Simulation summary

hydroxylated α-cristobalite SiO2(101) (single silanols, 4.9 OH/nm²), band of the Hf-O stretch of O bonded to B and Hf (one mode per cell) at the reacting site after the step B-O-H* + HfCl4 → B-O-HfCl3* + HCl (earlier: BCl3 binds at O-H and loses Cl as HCl, then H2O replaces the grafted group's Cl with OH, releasing HCl (twice)), 1.6 nm² per periodic cell by DFT-PBEsol (remark: not checked against measurements; the product may have lower forms; less sure, as it couples to atoms that were held; rough, from few k-points) => infrared band strength per cell, summed over the two in-plane axes 38 km/mol